DFT results

Mg5ZnGa4 [P4/mmm], (110) surface, 9.3 Å film by rMS-RPBEl (remark: doubtful: the cells may differ in a second way, such as a distortion that only some of them made, so their differences needn't come from the stated change) -> work function 3.8 eV
Au2Al [I41/amd], (001) surface, 5.7 Å film by PBEsol -> work function 4.9 eV
Sn1 Ti5, (100) film, ≈8 Å thick, Ti → Zr substitution at the outermost Ti sites by HISS -> work function 4.1 eV
Ag1 Ca4 Cu1 N2 [Amm2, #38], (010) face, slab thickness = 8.8 Å by r2SCAN (remark: doubtful) -> work function 3.0 eV
IrAu2Zn5 [I4/mmm], (100) surface, 8.0 Å film by LDA (remark: doubtful: the cells may differ in a second way, such as a distortion that only some of them made, so their differences needn't come from the stated change) -> work function 3.8 eV
Al1 Ca1 Pt1 [Pnma, #62], (100) face, slab thickness = 3.5 Å by PBEsol -> work function 3.6 eV
Ga1 Ge1 Pt2 Sr1 [P4/nmm, #129], (100) face, slab thickness = 4.3 Å by HSE06 -> work function 3.2 eV
SnGeTe3 [Ima2], (010) surface, 12.6 Å film by PBEsol -> work function 4.5 eV